According to Boltzmann equation in PET-OMAD, on a structure that the potential relaxed and DFT didn't, ZnICl (Pna21) (temperature: 300) has an isotropic average of the lattice thermal conductivity κl at 300 K from MLP-based BTE calculations of 0.58 W/m-K, a MLIP-BTE lattice thermal conductivity κL in the best-conducting direction at 300 K of 0.67 W/m-K, a lowest directional lattice thermal conductivity at 300 K from the Boltzmann transport equation with a machine-learning interatomic potential of 0.45 W/m-K, a ratio of maximum to minimum directional lattice thermal conductivity at 300 K from the Boltzmann transport equation with a machine learning interatomic potential of 1.46, a mean lattice contribution to the thermal conductivity at 300 K with all elements monoisotopic (Boltzmann equation, machine-learnt potential) of 0.58 W/m-K and an average phonon linewidth-to-frequency ratio at 300 K from the Boltzmann transport equation with a machine-learned interatomic potential of 5.0 %.

According to Boltzmann equation in PET-MAD, on a structure that the potential relaxed and DFT didn't, Cu2LaTl3Te4 (C2/m) (temperature: 300) has an isotropic average of the lattice thermal conductivity κl at 300 K from MLP-based BTE calculations of 0.33 W/m-K, a MLIP-BTE lattice thermal conductivity κL in the best-conducting direction at 300 K of 0.47 W/m-K, a lowest directional lattice thermal conductivity at 300 K from the Boltzmann transport equation with a machine-learning interatomic potential of 0.24 W/m-K, a ratio of maximum to minimum directional lattice thermal conductivity at 300 K from the Boltzmann transport equation with a machine learning interatomic potential of 1.98, a mean lattice contribution to the thermal conductivity at 300 K with all elements monoisotopic (Boltzmann equation, machine-learnt potential) of 0.33 W/m-K and an average phonon linewidth-to-frequency ratio at 300 K from the Boltzmann transport equation with a machine-learned interatomic potential of 5.9 %.

According to Boltzmann equation in PET-MAD (on a structure that the potential relaxed and DFT didn't), InPS4 (I-4) (temperature: 300) has an isotropic average of the lattice thermal conductivity κl at 300 K from MLP-based BTE calculations of 3.40 W/m-K, a MLIP-BTE lattice thermal conductivity κL in the best-conducting direction at 300 K of 3.70 W/m-K, a lowest directional lattice thermal conductivity at 300 K from the Boltzmann transport equation with a machine-learning interatomic potential of 3.20 W/m-K, a ratio of maximum to minimum directional lattice thermal conductivity at 300 K from the Boltzmann transport equation with a machine learning interatomic potential of 1.15, a mean lattice contribution to the thermal conductivity at 300 K with all elements monoisotopic (Boltzmann equation, machine-learnt potential) of 3.40 W/m-K and an average phonon linewidth-to-frequency ratio at 300 K from the Boltzmann transport equation with a machine-learned interatomic potential of 1.4 %.

At the Boltzmann equation in PET-MAD, on a structure that the potential relaxed and DFT didn't level, TiBeCu2S4 (P-42m) (temperature: 300) shows an isotropic average of the lattice thermal conductivity κl at 300 K from MLP-based BTE calculations of 3.86 W/m-K, a MLIP-BTE lattice thermal conductivity κL in the best-conducting direction at 300 K of 4.06 W/m-K, a lowest directional lattice thermal conductivity at 300 K from the Boltzmann transport equation with a machine-learning interatomic potential of 3.76 W/m-K, a ratio of maximum to minimum directional lattice thermal conductivity at 300 K from the Boltzmann transport equation with a machine learning interatomic potential of 1.08, a mean lattice contribution to the thermal conductivity at 300 K with all elements monoisotopic (Boltzmann equation, machine-learnt potential) of 3.89 W/m-K and an average phonon linewidth-to-frequency ratio at 300 K from the Boltzmann transport equation with a machine-learned interatomic potential of 3.1 %.

At the Boltzmann equation in PET-MAD, on a structure that the potential relaxed and DFT didn't level, BiSrRbO3 (P-3m1) (temperature: 300) shows an isotropic average of the lattice thermal conductivity κl at 300 K from MLP-based BTE calculations of 1.23 W/m-K, a MLIP-BTE lattice thermal conductivity κL in the best-conducting direction at 300 K of 1.25 W/m-K, a lowest directional lattice thermal conductivity at 300 K from the Boltzmann transport equation with a machine-learning interatomic potential of 1.22 W/m-K, a ratio of maximum to minimum directional lattice thermal conductivity at 300 K from the Boltzmann transport equation with a machine learning interatomic potential of 1.03, a mean lattice contribution to the thermal conductivity at 300 K with all elements monoisotopic (Boltzmann equation, machine-learnt potential) of 1.24 W/m-K and an average phonon linewidth-to-frequency ratio at 300 K from the Boltzmann transport equation with a machine-learned interatomic potential of 6.1 %.

At the Boltzmann equation in PET-MAD (on a structure that the potential relaxed and DFT didn't) level, 2H-TaLiSe2 (temperature: 300) shows an isotropic average of the lattice thermal conductivity κl at 300 K from MLP-based BTE calculations of 3.70 W/m-K, a MLIP-BTE lattice thermal conductivity κL in the best-conducting direction at 300 K of 4.80 W/m-K, a lowest directional lattice thermal conductivity at 300 K from the Boltzmann transport equation with a machine-learning interatomic potential of 1.50 W/m-K, a ratio of maximum to minimum directional lattice thermal conductivity at 300 K from the Boltzmann transport equation with a machine learning interatomic potential of 3.09, a mean lattice contribution to the thermal conductivity at 300 K with all elements monoisotopic (Boltzmann equation, machine-learnt potential) of 3.80 W/m-K and an average phonon linewidth-to-frequency ratio at 300 K from the Boltzmann transport equation with a machine-learned interatomic potential of 3.9 %.

According to Boltzmann equation in PET-MAD, on a structure that the potential relaxed and DFT didn't, Zr2N2Se (P63/mmc) (temperature: 300) has an isotropic average of the lattice thermal conductivity κl at 300 K from MLP-based BTE calculations of 15.30 W/m-K, a MLIP-BTE lattice thermal conductivity κL in the best-conducting direction at 300 K of 18.16 W/m-K, a lowest directional lattice thermal conductivity at 300 K from the Boltzmann transport equation with a machine-learning interatomic potential of 9.57 W/m-K, a ratio of maximum to minimum directional lattice thermal conductivity at 300 K from the Boltzmann transport equation with a machine learning interatomic potential of 1.90, a mean lattice contribution to the thermal conductivity at 300 K with all elements monoisotopic (Boltzmann equation, machine-learnt potential) of 16.54 W/m-K and an average phonon linewidth-to-frequency ratio at 300 K from the Boltzmann transport equation with a machine-learned interatomic potential of 0.9 %.

At the Boltzmann equation in PET-MAD, on a structure that the potential relaxed and DFT didn't level, Li3AsSe4 (Pmn21) (temperature: 300) shows an isotropic average of the lattice thermal conductivity κl at 300 K from MLP-based BTE calculations of 1.44 W/m-K, a MLIP-BTE lattice thermal conductivity κL in the best-conducting direction at 300 K of 1.79 W/m-K, a lowest directional lattice thermal conductivity at 300 K from the Boltzmann transport equation with a machine-learning interatomic potential of 1.11 W/m-K, a ratio of maximum to minimum directional lattice thermal conductivity at 300 K from the Boltzmann transport equation with a machine learning interatomic potential of 1.62, a mean lattice contribution to the thermal conductivity at 300 K with all elements monoisotopic (Boltzmann equation, machine-learnt potential) of 1.46 W/m-K and an average phonon linewidth-to-frequency ratio at 300 K from the Boltzmann transport equation with a machine-learned interatomic potential of 3.0 %.

According to Boltzmann equation in PET-MAD, on a structure that the potential relaxed and DFT didn't, CrLi2O4 (R-3) (temperature: 300) has an isotropic average of the lattice thermal conductivity κl at 300 K from MLP-based BTE calculations of 3.16 W/m-K, a MLIP-BTE lattice thermal conductivity κL in the best-conducting direction at 300 K of 3.73 W/m-K, a lowest directional lattice thermal conductivity at 300 K from the Boltzmann transport equation with a machine-learning interatomic potential of 2.88 W/m-K, a ratio of maximum to minimum directional lattice thermal conductivity at 300 K from the Boltzmann transport equation with a machine learning interatomic potential of 1.30, a mean lattice contribution to the thermal conductivity at 300 K with all elements monoisotopic (Boltzmann equation, machine-learnt potential) of 3.18 W/m-K and an average phonon linewidth-to-frequency ratio at 300 K from the Boltzmann transport equation with a machine-learned interatomic potential of 2.4 %.

At the Boltzmann equation in PET-MAD, on a structure that the potential relaxed and DFT didn't level, Rh9Y2Li3O18 (C2/m) (temperature: 300) shows an isotropic average of the lattice thermal conductivity κl at 300 K from MLP-based BTE calculations of 7.18 W/m-K, a MLIP-BTE lattice thermal conductivity κL in the best-conducting direction at 300 K of 10.13 W/m-K, a lowest directional lattice thermal conductivity at 300 K from the Boltzmann transport equation with a machine-learning interatomic potential of 2.39 W/m-K, a ratio of maximum to minimum directional lattice thermal conductivity at 300 K from the Boltzmann transport equation with a machine learning interatomic potential of 4.23, a mean lattice contribution to the thermal conductivity at 300 K with all elements monoisotopic (Boltzmann equation, machine-learnt potential) of 7.21 W/m-K and an average phonon linewidth-to-frequency ratio at 300 K from the Boltzmann transport equation with a machine-learned interatomic potential of 2.5 %.

At the Boltzmann equation in PET-MAD, on a structure that the potential relaxed and DFT didn't level, Sc2MgS4 (C2/m) (temperature: 300) shows an isotropic average of the lattice thermal conductivity κl at 300 K from MLP-based BTE calculations of 4.02 W/m-K, a MLIP-BTE lattice thermal conductivity κL in the best-conducting direction at 300 K of 6.03 W/m-K, a lowest directional lattice thermal conductivity at 300 K from the Boltzmann transport equation with a machine-learning interatomic potential of 1.89 W/m-K, a ratio of maximum to minimum directional lattice thermal conductivity at 300 K from the Boltzmann transport equation with a machine learning interatomic potential of 3.19, a mean lattice contribution to the thermal conductivity at 300 K with all elements monoisotopic (Boltzmann equation, machine-learnt potential) of 4.05 W/m-K and an average phonon linewidth-to-frequency ratio at 300 K from the Boltzmann transport equation with a machine-learned interatomic potential of 1.6 %.

At the Boltzmann equation in PET-MAD (on a structure that the potential relaxed and DFT didn't) level, PtNa2O3 (C2/m) (temperature: 300) shows an isotropic average of the lattice thermal conductivity κl at 300 K from MLP-based BTE calculations of 10.70 W/m-K, a MLIP-BTE lattice thermal conductivity κL in the best-conducting direction at 300 K of 15.10 W/m-K, a lowest directional lattice thermal conductivity at 300 K from the Boltzmann transport equation with a machine-learning interatomic potential of 5.30 W/m-K, a ratio of maximum to minimum directional lattice thermal conductivity at 300 K from the Boltzmann transport equation with a machine learning interatomic potential of 2.85, a mean lattice contribution to the thermal conductivity at 300 K with all elements monoisotopic (Boltzmann equation, machine-learnt potential) of 10.80 W/m-K and an average phonon linewidth-to-frequency ratio at 300 K from the Boltzmann transport equation with a machine-learned interatomic potential of 1.1 %.

According to Boltzmann equation in PET-MAD, on a structure that the potential relaxed and DFT didn't, K2Na3GaO4 (Pmc21) (temperature: 300) has an isotropic average of the lattice thermal conductivity κl at 300 K from MLP-based BTE calculations of 1.13 W/m-K, a MLIP-BTE lattice thermal conductivity κL in the best-conducting direction at 300 K of 1.31 W/m-K, a lowest directional lattice thermal conductivity at 300 K from the Boltzmann transport equation with a machine-learning interatomic potential of 0.88 W/m-K, a ratio of maximum to minimum directional lattice thermal conductivity at 300 K from the Boltzmann transport equation with a machine learning interatomic potential of 1.48, a mean lattice contribution to the thermal conductivity at 300 K with all elements monoisotopic (Boltzmann equation, machine-learnt potential) of 1.14 W/m-K and an average phonon linewidth-to-frequency ratio at 300 K from the Boltzmann transport equation with a machine-learned interatomic potential of 4.4 %.

At the Boltzmann equation in PET-OMat (on a structure that the potential relaxed and DFT didn't) level, YbHfB2O6 (R-3) (temperature: 300) shows an isotropic average of the lattice thermal conductivity κl at 300 K from MLP-based BTE calculations of 5.20 W/m-K, a MLIP-BTE lattice thermal conductivity κL in the best-conducting direction at 300 K of 5.90 W/m-K, a lowest directional lattice thermal conductivity at 300 K from the Boltzmann transport equation with a machine-learning interatomic potential of 4.90 W/m-K, a ratio of maximum to minimum directional lattice thermal conductivity at 300 K from the Boltzmann transport equation with a machine learning interatomic potential of 1.21, a mean lattice contribution to the thermal conductivity at 300 K with all elements monoisotopic (Boltzmann equation, machine-learnt potential) of 5.30 W/m-K and an average phonon linewidth-to-frequency ratio at 300 K from the Boltzmann transport equation with a machine-learned interatomic potential of 2.2 %.

According to Boltzmann equation in PET-MAD, on a structure that the potential relaxed and DFT didn't, rocksalt YN (temperature: 300) has an isotropic average of the lattice thermal conductivity κl at 300 K from MLP-based BTE calculations of 16.62 W/m-K, a MLIP-BTE lattice thermal conductivity κL in the best-conducting direction at 300 K of 16.62 W/m-K, a lowest directional lattice thermal conductivity at 300 K from the Boltzmann transport equation with a machine-learning interatomic potential of 16.62 W/m-K, a ratio of maximum to minimum directional lattice thermal conductivity at 300 K from the Boltzmann transport equation with a machine learning interatomic potential of 1.00, a mean lattice contribution to the thermal conductivity at 300 K with all elements monoisotopic (Boltzmann equation, machine-learnt potential) of 16.63 W/m-K and an average phonon linewidth-to-frequency ratio at 300 K from the Boltzmann transport equation with a machine-learned interatomic potential of 2.0 %.

At the Boltzmann equation in PET-MAD, on a structure that the potential relaxed and DFT didn't level, CsNaZrF6 (F-43m) (temperature: 300) shows an isotropic average of the lattice thermal conductivity κl at 300 K from MLP-based BTE calculations of 1.30 W/m-K, a MLIP-BTE lattice thermal conductivity κL in the best-conducting direction at 300 K of 1.30 W/m-K, a lowest directional lattice thermal conductivity at 300 K from the Boltzmann transport equation with a machine-learning interatomic potential of 1.30 W/m-K, a ratio of maximum to minimum directional lattice thermal conductivity at 300 K from the Boltzmann transport equation with a machine learning interatomic potential of 1.00, a mean lattice contribution to the thermal conductivity at 300 K with all elements monoisotopic (Boltzmann equation, machine-learnt potential) of 1.31 W/m-K and an average phonon linewidth-to-frequency ratio at 300 K from the Boltzmann transport equation with a machine-learned interatomic potential of 6.0 %.

At the Boltzmann equation in PET-MAD, on a structure that the potential relaxed and DFT didn't level, fergusonite YNbO4 (C2/c) (temperature: 300) shows an isotropic average of the lattice thermal conductivity κl at 300 K from MLP-based BTE calculations of 4.74 W/m-K, a MLIP-BTE lattice thermal conductivity κL in the best-conducting direction at 300 K of 5.30 W/m-K, a lowest directional lattice thermal conductivity at 300 K from the Boltzmann transport equation with a machine-learning interatomic potential of 3.76 W/m-K, a ratio of maximum to minimum directional lattice thermal conductivity at 300 K from the Boltzmann transport equation with a machine learning interatomic potential of 1.41, a mean lattice contribution to the thermal conductivity at 300 K with all elements monoisotopic (Boltzmann equation, machine-learnt potential) of 4.75 W/m-K and an average phonon linewidth-to-frequency ratio at 300 K from the Boltzmann transport equation with a machine-learned interatomic potential of 2.5 %.

At the Boltzmann equation in PET-MAD, on a structure that the potential relaxed and DFT didn't level, K2SiAs2 (Ibam) (temperature: 300, grain: 50) shows an isotropic average of the lattice thermal conductivity κl at 300 K from MLP-based BTE calculations of 1.44 W/m-K, a MLIP-BTE lattice thermal conductivity κL in the best-conducting direction at 300 K of 2.52 W/m-K, a lowest directional lattice thermal conductivity at 300 K from the Boltzmann transport equation with a machine-learning interatomic potential of 0.74 W/m-K, a ratio of maximum to minimum directional lattice thermal conductivity at 300 K from the Boltzmann transport equation with a machine learning interatomic potential of 3.40, a mean lattice contribution to the thermal conductivity at 300 K with all elements monoisotopic (Boltzmann equation, machine-learnt potential) of 1.46 W/m-K and an average phonon linewidth-to-frequency ratio at 300 K from the Boltzmann transport equation with a machine-learned interatomic potential of 2.7 %.

According to Boltzmann equation in PET-MAD (on a structure that the potential relaxed and DFT didn't), Bi2Ca3 (P-3m1) (temperature: 300) has an isotropic average of the lattice thermal conductivity κl at 300 K from MLP-based BTE calculations of 1.90 W/m-K, a MLIP-BTE lattice thermal conductivity κL in the best-conducting direction at 300 K of 2.00 W/m-K, a lowest directional lattice thermal conductivity at 300 K from the Boltzmann transport equation with a machine-learning interatomic potential of 1.80 W/m-K, a ratio of maximum to minimum directional lattice thermal conductivity at 300 K from the Boltzmann transport equation with a machine learning interatomic potential of 1.11, a mean lattice contribution to the thermal conductivity at 300 K with all elements monoisotopic (Boltzmann equation, machine-learnt potential) of 1.90 W/m-K and an average phonon linewidth-to-frequency ratio at 300 K from the Boltzmann transport equation with a machine-learned interatomic potential of 3.1 %.

At the Boltzmann equation in PET-OMat, on a structure that the potential relaxed and DFT didn't level, Ba3CoC3N3 (P63/m) (temperature: 300) shows an isotropic average of the lattice thermal conductivity κl at 300 K from MLP-based BTE calculations of 2.39 W/m-K, a MLIP-BTE lattice thermal conductivity κL in the best-conducting direction at 300 K of 3.44 W/m-K, a lowest directional lattice thermal conductivity at 300 K from the Boltzmann transport equation with a machine-learning interatomic potential of 1.86 W/m-K, a ratio of maximum to minimum directional lattice thermal conductivity at 300 K from the Boltzmann transport equation with a machine learning interatomic potential of 1.84, a mean lattice contribution to the thermal conductivity at 300 K with all elements monoisotopic (Boltzmann equation, machine-learnt potential) of 2.40 W/m-K and an average phonon linewidth-to-frequency ratio at 300 K from the Boltzmann transport equation with a machine-learned interatomic potential of 4.8 %.

According to Boltzmann equation in PET-OMAD, on a structure that the potential relaxed and DFT didn't, BeAuScS3 (P3m1) (temperature: 300) has an isotropic average of the lattice thermal conductivity κl at 300 K from MLP-based BTE calculations of 5.23 W/m-K, a MLIP-BTE lattice thermal conductivity κL in the best-conducting direction at 300 K of 6.80 W/m-K, a lowest directional lattice thermal conductivity at 300 K from the Boltzmann transport equation with a machine-learning interatomic potential of 2.08 W/m-K, a ratio of maximum to minimum directional lattice thermal conductivity at 300 K from the Boltzmann transport equation with a machine learning interatomic potential of 3.28, a mean lattice contribution to the thermal conductivity at 300 K with all elements monoisotopic (Boltzmann equation, machine-learnt potential) of 5.29 W/m-K and an average phonon linewidth-to-frequency ratio at 300 K from the Boltzmann transport equation with a machine-learned interatomic potential of 3.3 %.

When HfO2 (phase not stated) is measured, the thermal conductivity is 1.7 W/(m K) (298 K, typical insulator ceramic, specific gravity 9.0). According to Boltzmann equation in PET-MAD (on a structure that the potential relaxed and DFT didn't), HfO2 (Pbcn) (temperature: 300) has an isotropic average of the lattice thermal conductivity κl at 300 K from MLP-based BTE calculations of 12.30 W/m-K, a MLIP-BTE lattice thermal conductivity κL in the best-conducting direction at 300 K of 14.00 W/m-K, a lowest directional lattice thermal conductivity at 300 K from the Boltzmann transport equation with a machine-learning interatomic potential of 9.10 W/m-K, a ratio of maximum to minimum directional lattice thermal conductivity at 300 K from the Boltzmann transport equation with a machine learning interatomic potential of 1.54, a mean lattice contribution to the thermal conductivity at 300 K with all elements monoisotopic (Boltzmann equation, machine-learnt potential) of 12.40 W/m-K and an average phonon linewidth-to-frequency ratio at 300 K from the Boltzmann transport equation with a machine-learned interatomic potential of 1.4 %.

At the Boltzmann equation in PET-MAD (on a structure that the potential relaxed and DFT didn't) level, InNa4O2F3 (R-3m) (temperature: 300) shows an isotropic average of the lattice thermal conductivity κl at 300 K from MLP-based BTE calculations of 7.70 W/m-K, a mean lattice contribution to the thermal conductivity at 300 K with all elements monoisotopic (Boltzmann equation, machine-learnt potential) of 7.70 W/m-K, an average phonon linewidth-to-frequency ratio at 300 K from the Boltzmann transport equation with a machine-learned interatomic potential of 2.3 % and a κ-weighted median phonon MFP (MLIP, BTE, 300 K) of 13.1 nm.

According to Boltzmann equation in PET-MAD, on a structure that the potential relaxed and DFT didn't, HfPt2Se4S2 (P-3m1) (temperature: 300) has an isotropic average of the lattice thermal conductivity κl at 300 K from MLP-based BTE calculations of 23.01 W/m-K, a MLIP-BTE lattice thermal conductivity κL in the best-conducting direction at 300 K of 34.32 W/m-K, a lowest directional lattice thermal conductivity at 300 K from the Boltzmann transport equation with a machine-learning interatomic potential of 0.41 W/m-K, a ratio of maximum to minimum directional lattice thermal conductivity at 300 K from the Boltzmann transport equation with a machine learning interatomic potential of 83.95, a mean lattice contribution to the thermal conductivity at 300 K with all elements monoisotopic (Boltzmann equation, machine-learnt potential) of 23.98 W/m-K and an average phonon linewidth-to-frequency ratio at 300 K from the Boltzmann transport equation with a machine-learned interatomic potential of 0.9 %.